DFT results

DFT (r2SCAN) predicts that Cd3ZnS4 (P-43m, No. 215) (remark: doubtful: it includes the strain energy of another functional's geometry) has a formation energy referenced to the F-43m phases of CdS and ZnS of 11.52 meV atom⁻¹.